| Compound | Space group | System | Theory | Remark | Result |
|---|---|---|---|---|---|
| amorphous oxide of In and Zn in the atomic ratio 1:5 | - | O atom (bonded to 1 In and 3 Zn; 3.65 Å from the defect) at interstitial H (charge -1; as H on metal; nearest metals Zn at 1.7 Å, Zn at 1.7 Å, Zn at 2.9 Å, Zn at 3.1 Å and Zn at 3.2 Å) | r2SCAN | not checked against measurements; a learned potential made the glass; usually not the lowest form at this charge; without the cell's charged background, about 0.2 eV higher per unit of positive charge; with the core hole its sign may differ | O 1s binding energy shift without final-state effects, relative to the O average in the defect-free film 0.46 eV; initial-state ΔBE(O 1s) vs. the same atom without the defect 0.14 eV |
| InGaZnO4 (amorphous, surface OH: 6.9 nm⁻²) | - | band of the Si-H stretch of SiH3 bonded to O (the 2nd highest in wavenumber of 3 such; one mode per cell) at the reacting site after the step O-H* + SiH3(NiPr2) → O-SiH3* + HNiPr2, 1.2 nm² cell | r²SCAN+rVV10 | such values missed their lab check in r2SCAN+rVV10; one small patch, and a learned potential made the glass; the product may have lower forms | harmonic vibrational frequency 2166 cm⁻¹; fundamental frequency in the Morse oscillator model 2089 cm⁻¹; harmonic freq. (deuterated, H → D) 1555 cm⁻¹ |
| gas-phase CoCl2 + CH3CH(CH3)OH ⟶ Co(CH3CH(CH3)O)Cl + HCl | - | - | collision-limit rate theory on ωB97M-V//ωB97X-D3(BJ) | this method missed its lab check on rates; no saddle was found, and the real rate may be far lower | upper-bound log₁₀[k∞(100 °C)/(cm³ molec⁻¹ s⁻¹)] -17.8; upper-bound log₁₀[k∞(200 °C)/(cm³ molec⁻¹ s⁻¹)] -16.1; upper-bound log₁₀[k∞(300 °C)/(cm³ molec⁻¹ s⁻¹)] -15.0; upper-bound log₁₀[k∞(400 °C)/(cm³ molec⁻¹ s⁻¹)] -14.2 |
| V_O + N near the interface of a-SiO2 on a-InGaZnO4 | - | 5.6 Å into the amorphous SiO2 from interface 1 | r2SCAN | one site in one model; not checked against measurements | binding energy Eb referenced to an isolated N atom, positive for a bound state, with the defect charge unchanged at +1 2.38 eV; binding energy Eb referenced to an isolated N atom, positive for a bound state, with the defect charge unchanged at 0 5.19 eV |
| OsAl | Pm-3m | Ga migration by the vacancy mechanism, on Os's site, paired with a vacancy of Os | r2SCAN | this method missed its lab check; an upper bound | activation energy of diffusion at a fixed vacancy concentration 2.81 eV |
| B3 aluminum phosphide | - | Zn at an interstitial site (Zn_i), charge +2 | PBEsol | - | onsite force constant Φii of the zinc atom along any direction 6.3 eV/Å² |
| gas-phase dissociation Re(NMe2)⁺ → Re + NMe2⁺ (rearranged) | - | - | ωB97M-V//ωB97X-D3(BJ) | not checked against measurements; a ground state's spin is unsure | energy of dissociation at 0 K 0.98 eV |
| α-cristobalite SiO2(101) with 4.9 single silanols per nm² | - | reaction O-B(NMe2)2* + H2O → O-B(NMe2)(OH)* + HNMe2 (co-reactant's ligand exchange; following O-H* + B(NMe2)3 → O-B(NMe2)2* + HNMe2; the grafted B is bonded to one O of the surface), 1.63 nm² cell | RPBE//r²SCAN+rVV10 | not checked against measurements | pre-reaction adsorption energy (negative = energetically favorable) -0.46 eV; overall reaction energy ΔE (isolated reactants → isolated products) -0.91 eV; final-state energy with the by-product desorbed, referenced to the isolated reactants (best site found) -0.99 eV; ΔE (separated reactants → adsorbed products, before desorption) -0.67 eV; ΔE for desorption of the volatile product -0.24 eV |
| the reaction MoF6(g) + 21/2 SiH2I2(g) → MoSi2(s) + 3/2 SiF4(g) + 7 SiHI3(g) + 7 H2(g) | - | - | r²SCAN+rVV10//rev-vdW-DF2 | this method missed its lab check, putting depositions too far uphill | electronic energy of reaction -8.57 eV; ΔG at 200 °C with each gas at 1 bar -10.22 eV; ΔG at 300 °C with each gas at 1 bar -10.52 eV; ΔG at 400 °C with each gas at 1 bar -10.85 eV |
| initially clean Ru(0001) surface with Cl at a coverage of 15.9 × 10¹⁴ cm⁻² | - | recoil ejection of Cl from the surface, kick along the outward normal to the Cl atom, which has 1 Cl-Ru bond to the surface and is outermost, 0.76 nm² cell at 0 K, one trajectory after a recoil of 3.496 eV | r²SCAN molecular dynamics | - | restoring force on the chlorine atom at t = 174.78 fs 0.14 eV/Å |
| aqueous-phase attack of the H2PO4⁻ ion that cleaves the Si–N bond of Si(OH)3-NHSi(OH)3 (a cluster representing silicon nitride) | - | 3 further explicit waters, etchant at 1 mol/L, associative path | ωB97M-V/SMD//B3LYP-D4 | this method missed its lab check | ΔE_elec of the reactant complex vs. separated reactants -80.2 kJ mol⁻¹; electronic energy of the Si–O bond-forming first transition state with respect to the separated reactants -35.3 kJ mol⁻¹; electronic energy of INT (adduct) relative to infinitely separated reactants -80.0 kJ mol⁻¹; electronic energy of the second saddle point (Si-N breaking) relative to the separated-reactant asymptote -65.4 kJ mol⁻¹; Eel(product complex) − Eel(separated reactants) -113.8 kJ mol⁻¹ |
| an extra S atom in amorphous W2N | - | in one cell, at the highest saddle of the easiest endless path, with nearby atoms W 2.28, W 2.28, W 2.32, W 2.36, N 2.40, N 2.58, W 2.86 Å away, without zero-point energy | r2SCAN | not checked against measurements; an unconverged hop may be higher; for H in metallic glasses such barriers are mostly above the measured ones; a learned potential made the glass | per-atom activation energy of the permeation coefficient with spin-triplet S2 gas as the reference 1.89 eV |
| amorphous In-Zn oxide (In:Zn = 2:1) | - | O atom (bonded to 2 In and 1 Zn; 3.37 Å from the defect) at interstitial H (charge -1; as a hydroxyl; nearest metals In at 2.4 Å, In at 2.5 Å, Zn at 2.6 Å, In at 2.7 Å and In at 2.8 Å) | r2SCAN | such values missed their lab check; a learned potential made the glass; it may ionize in a larger cell; metals trap two of the electrons, and in HSE06 such forms are almost never as stable as charge +1; includes a lasting rearrangement of the glass | C_Q(¹⁷O) 3.46 MHz; quadrupolar asymmetry parameter ηQ 0.52 |
| interstitial hydrogen at the coincidence boundary between RuAl(110) and the O-terminated (0001) surface of α-quartz SiO2 | - | most stable interstitial site that displaces no host atom, one solute atom per 1.26 nm², matched at 10:6 surface cells, rotated by 0°, SiO2 strained by 1.1% and -1% | r2SCAN | not checked against measurements; an idealized interface, with no sites tried inside the SiO2; the partner has distorted; may not be fully relaxed; the host has moments that may be an artifact; the interface was relaxed in a higher electronic state | ΔE for moving the solute from an interstitial site in bulk RuAl to the segregation site (negative = downhill) -1.10 eV |
| polar orthorhombic (Pca21) HfO2 with Ca on 6.25% of the cation sites and Nb on 12.5% of the cation sites | - | stress-free, one quasi-random Hf26Nb4Ca2O64 cell | r2SCAN | linear only in small fields | mean static dielectric constant at fixed strain 26.4; static relative permittivity εr along the long axis a at constant strain 21.3; static dielectric constant along b at fixed strain 31.6; static k value along the polar c axis at fixed strain 26.2 |
| SiH3SiH* dissociation to SiH3* and SiH* on the Si termination of ZrSi2(021) (c < a < b setting) | - | - | harmonic transition-state theory on r²SCAN+rVV10//rev-vdW-DF2 | the same calculation in rev-vdW-DF2 missed its lab check on barriers; the barrier may be far too high, as the path may not begin at the reactant's lowest pose; the path may not begin at the reactant's pose | log10 of the backward rate constant in site⁻¹ s⁻¹ at 300 °C and unit coverages 0.6 |
| aluminum nitride (AlN) | - | Pd on the Al site (Pd_Al), charge +2, spin 1/2, about Cs symmetry, nucleus: Pd with 4 N at 1.96 to 2.00 Å, part of the defect and with the most spin | PBEsol on HSE06 geometries | transition-metal guests' couplings missed their lab check; the orbital term is left out, and may be large | axial term (A∥ − a)/2 of the hyperfine interaction with the palladium-105 nucleus 26.4 MHz |
| amorphous oxide of In and Ga in the atomic ratio 1:5 | - | O atom (bonded to 3 Ga at 1.85 to 1.91 Å) (the lower in coupling of 2 such), defect-free, quenched sample 5 | r2SCAN | such values missed their lab check; a learned potential made the glass | C_Q(¹⁷O) 5.85 MHz; quadrupolar asymmetry parameter ηQ 0.17 |
| purple plague (AuAl2) | No. 225 | bismuth dopant on an aluminum site, chemical potentials bounded by the elemental phases or spontaneous vacancy formation, competing compounds not considered | RPBE on r²SCAN geometries | not checked against measurements | heat of solution of bulk bismuth at the Au-rich limit 1.30 eV; heat of solution of bulk bismuth at the Al-rich limit 1.93 eV |
| one boron atom introduced into the amorphous Al60Ti40 structure | - | mean over cells, at the highest saddle of the easiest endless path | r2SCAN | a learned potential made the glass | closest host-atom distance from B 2.07 angstrom; B coordination number 5.3 |
| wurtzite GaN | P63mc | As on N's site next to a vacancy of N, net spin 0 μB at charge +1 and 1 μB at charge 0, in a metastable form at charge +1 | DD-r²SCAN + one-dimensional multiphonon theory with HSE06 coupling | from an extrapolated curve; such values missed their lab check badly, and real capture can be far faster | direct MPE electron capture cross section at 300 K (initial charge +1) 2.6e-14 cm² |
| gas-phase dissociation WCl4(OiPr)2⁻ → WCl4(OiPr) + OiPr⁻ | - | - | ωB97M-V//ωB97X-D3(BJ) | not checked against measurements; far from the other functionals | energy of dissociation at 0 K 4.70 eV |
| dissociation of adsorbed SiCl4 into adsorbed SiCl3 and adsorbed Cl on the Si-terminated (011) surface of PtSi (b < a < c setting) precovered with 17.7 Pt per nm² | - | 1.58 nm² cell | harmonic transition-state theory on optB88-vdW//rev-vdW-DF2 | the same calculation in rev-vdW-DF2 missed its lab check on clean surfaces' barriers; the saddle is mainly another motion than the bond's breaking; may be too fast, as any rise to the separated fragments isn't counted | log10 of the forward rate constant in s⁻¹ at 200 °C 9.3; log10 of the forward rate constant in s⁻¹ at 300 °C 9.8; log10 of the forward rate constant in s⁻¹ at 400 °C 10.1; log10 of the reactive sticking coefficient at 300 °C -0.2 |
| silicon (Si) | - | Sn-Te pair (Sn_Si–Te_Si), charge 0, atom: Te with 3 Si at 2.63 to 2.66 Å and 1 Sn at 2.85 Å, part of the defect | r²SCAN ΔSCF | such values missed their lab check, which had only other elements; one k-point can split like atoms by about 0.3 eV; less sure, as charge may have moved towards the hole | Te 3d BE shift referenced to the tellurium-on-silicon defect with charge +2 -1.36 eV; Te 3d XPS shift due to final-state effects (referenced to tellurium substituting for silicon in the +2 charge state) -0.18 eV |